First-principles data

* adsorbate-free CoSi<sub>2</sub>(111) cut to expose an intact Si-Co-Si sandwich layer, As atom (bonded to 3 H, and to Co of the surface) of intact adsorbed AsH3, at a coverage of 0.91/nm²: r²SCAN ΔSCF on r²SCAN+rVV10 geometries (remark: not checked against measurements) ΔBE(As 3d5/2) vs. As bonded to 3 H in gas-phase AsH<sub>3</sub>, after adding the work function Φ of the adsorbate-free surface -1.12 eV, initial-state contribution to ΔCEBE(As 3d5/2) w.r.t. As bonded to 3 H in an isolated AsH<sub>3</sub> molecule, with the work function φ of the adsorbate-free slab added 2.24 eV, screening contribution to the As 3d5/2 binding energy shift with respect to As bound to 3 H in gaseous AsH<sub>3</sub>, with the work function of the adsorbate-free surface added -3.36 eV
* the aqueous equilibrium [Fe(H2O)6]²⁺ + H3SiO4⁻ ⇌ [Fe(H3SiO4)(H2O)5]⁺ + H2O, ligand, in any protonation state: silicate: r²SCAN-D4/SMD//B3LYP-D4 with 12 explicit outer waters (remark: the same calculation in ωB97M-V/SMD missed its lab check; the method's mean absolute error on like measurements is 1.9 log units) log10 K<sub>assoc</sub> at T = 25 °C 3.4
* gas-phase reaction HfCpCl3 + cyclo[NHSiH2NHSiH2] → Hf(cyclo[NSiH2NHSiH2])CpCl2 + HCl, second reactant: a molecular model of a silazane ring of two Si; surface modeled: silicon nitride: PBE0-D3(BJ)//ωB97X-D3(BJ) (remark: not checked against measurements; a structure keeps a stray imaginary mode) enthalpy of reaction at 298 K 56.0 kJ/mol
* interstitial Al in organosilicate glass (SiCOH) with a CH3/Si ratio of 2/3, total charge +2, E<sub>F</sub> halfway between the band edges, sample mean over cells with the metal at each cell's lowest-energy site: r²SCAN (remark: not checked against measurements; the glass is a bond-switching model) E<sub>sol</sub> (ref. bulk Al) 3.55 eV, dissolution energy with respect to a free Al atom -0.04 eV